Computed values

| Crystal | Case | Theory | Remark | Bader charge of W (ground state) [e] |
|---|---|---|---|---|
| GaAs(110), with one OH on each top Ga and one H on each top As | W atom (in F5W; bonded to 5 F, and to O of the surface) of the adsorbed product of the step O-H* + WF6 → O-WF5* + HF, coverage 0.74 per nm² | r2SCAN on r2SCAN+rVV10 geometries | the surface is metastable, as it has a lower form; the product may have lower forms | 3.34 |